- Sc2AlSi2 (space group P4/mbm), neutral Si-on-Sc antisite, 30-atom cell: r2SCAN density of states within about 0.4 eV of the Fermi level 0.374 states/eV per atom
- fcc Ir (space group Fm-3m), Ag substituting for Ir, 3.7% Ag: MS-B86bl density of states within about 0.4 eV of the Fermi level 0.939 states/eV per atom
- Sr2IrGa2 (space group C2/m, no. 12), neutral strontium vacancy defect (next to 5 Ga and 3 Ir), calculated in a cell of 30 atoms: HSE06 density of states within about 0.4 eV of the Fermi level 0.537 states/eV per atom
- Au4Ag (space group I4/m, no. 87), zinc substituting for silver, 16.7% Zn-doped: r2SCAN density of states within about 0.4 eV of the Fermi level 0.261 states/eV per atom
- YAg8Al4 (space group C2/m, no. 12), lithium substituting for silver (12-fold site), substituted fraction x = 1/16: GAM density of states within about 0.4 eV of the Fermi level 0.325 states/eV per atom
- Ba2RhCu2 (space group R-3m, no. 166), nickel substituting for copper, substituted fraction x = 1/14: PBEsol density of states within about 0.4 eV of the Fermi level 0.817 states/eV per atom
- Hf4InC2As (space group P-6m2), neutral In interstitial, 32-atom cell: HISS density of states within about 0.4 eV of the Fermi level 0.178 states/eV per atom
- Au5Ag5Al2 (space group C2/m, no. 12): HSEsol density of states within about 0.4 eV of the Fermi level 0.242 states/eV per atom
- LaZnGa3 (space group P-1), neutral Ga vacancy (5-fold site), 30-atom cell: r2SCAN density of states within about 0.4 eV of the Fermi level 0.337 states/eV per atom
- Pt (space group I4/mmm), Lu substituting for Pt, 1 in 36: PBEsol density of states within about 0.4 eV of the Fermi level 1.370 states/eV per atom
- Y3Sc5S8 (space group R-3m, no. 166), bismuth substituting for scandium (site 1 of 3), substituted fraction x = 1/10: AM05 density of states within about 0.4 eV of the Fermi level 0.453 states/eV per atom
- CaNi3Al2 (space group P6/mmm, no. 191), zirconium substituting for calcium, substituted fraction x = 1/6: r2SCAN density of states within about 0.4 eV of the Fermi level 0.462 states/eV per atom
- GdAl2Si2 (space group P-3m1, no. 164), neutral aluminum vacancy defect, calculated in a cell of 30 atoms: HSE06 density of states within about 0.4 eV of the Fermi level 0.199 states/eV per atom, spin polarisation near the Fermi level 14.92 %, net spin moment of the cell 42.83 μB, largest spin moment on one atom 7.108 μB
- NbVAl6 (space group P4/mmm), W substituting for V, 1 in 4: AM05 density of states within about 0.4 eV of the Fermi level 0.261 states/eV per atom
- Rb2WClI3Br2 (space group Cm, no. 8): r2SCAN density of states within about 0.4 eV of the Fermi level 0.806 states/eV per atom
- EuBi2O4Br (space group P4/mmm): PBEsol+SOC density of states within about 0.4 eV of the Fermi level 0.617 states/eV per atom, largest spin moment on one atom 5.959 μB, largest orbital moment on one atom, in size 0.908 μB
- hexagonal Sb2Te (space group P-3m1): LDA density of states within about 0.4 eV of the Fermi level 0.165 states/eV per atom
- L10 NiFe (space group P4/mmm, no. 123), cadmium substituting for iron, substituted fraction x = 1/16: PBEsol density of states within about 0.4 eV of the Fermi level 0.801 states/eV per atom, spin polarisation near the Fermi level -32.23 %, net spin moment of the cell 48.49 μB, largest spin moment on one atom 2.652 μB
- Ir3CuAl4 (space group P4/mmm, no. 123): r2SCAN density of states within about 0.4 eV of the Fermi level 0.188 states/eV per atom
- B11 TiAu (space group P4/nmm): r2SCAN density of states within about 0.4 eV of the Fermi level 0.532 states/eV per atom
- Ta2Co2Al (space group P4/mbm, no. 127), germanium substituting for aluminum, substituted fraction x = 1/6: PBEsol density of states within about 0.4 eV of the Fermi level 0.600 states/eV per atom
- Sn4Si4CGe7 (space group Pm, no. 6), neutral germanium vacancy defect (site 2 of 7), calculated in a cell of 32 atoms: LDA density of states within about 0.4 eV of the Fermi level 0.257 states/eV per atom
- Sc8ZrN6 (space group R-3), O substituting for N, 16.7% O: HSEsol (remark: doubtful: the average over energy may be far from the value at the Fermi level itself, and can even change the other way) density of states within about 0.4 eV of the Fermi level 0.327 states/eV per atom
- B3N2As (space group P3m1, no. 156), neutral nitrogen vacancy defect (site 3 of 4), calculated in a cell of 48 atoms: GFN1-xTB (tight binding) density of states within about 0.4 eV of the Fermi level 0.063 states/eV per atom
- CaYRh4Ge4 (space group Cmmm, no. 65), cobalt substituting for rhodium, substituted fraction x = 1/12: vdW-DF density of states within about 0.4 eV of the Fermi level 0.483 states/eV per atom
- Ru5AuGa6 (space group Immm, no. 71), neutral gold on the ruthenium site (site 2 of 3), calculated in a cell of 24 atoms: HSE06 density of states within about 0.4 eV of the Fermi level 0.171 states/eV per atom
- BaPt3 (space group R-3m, no. 166), lanthanum substituting for barium, substituted fraction x = 1/8: r2SCAN density of states within about 0.4 eV of the Fermi level 0.460 states/eV per atom
- Zr2FePd9 (space group P4/mmm, no. 123), neutral interstitial carbon, calculated in a cell of 24 atoms: PBEsol (remark: doubtful: the average over energy may be far from the value at the Fermi level itself, and can even change the other way) density of states within about 0.4 eV of the Fermi level 0.454 states/eV per atom
- paramontroseite vanadium dioxide (space group Pnma, no. 62): LDA density of states within about 0.4 eV of the Fermi level 0.534 states/eV per atom, spin polarisation near the Fermi level 84.60 %, largest spin moment on one atom 1.118 μB
- SrPt3Si2 (space group P6_3/mmc, no. 194), neutral interstitial oxygen, calculated in a cell of 36 atoms: HSE06 (remark: doubtful) density of states within about 0.4 eV of the Fermi level 0.367 states/eV per atom
- Fe4Co4Pt (space group Imm2, no. 44): PBEsol density of states within about 0.4 eV of the Fermi level 1.165 states/eV per atom, spin polarisation near the Fermi level -33.14 %, largest spin moment on one atom 2.671 μB
- In3Te4 (space group R-3m, no. 166), boron substituting for tellurium (3-fold site), substituted fraction x = 1/16: r2SCAN+D3(BJ) (remark: doubtful) density of states within about 0.4 eV of the Fermi level 0.211 states/eV per atom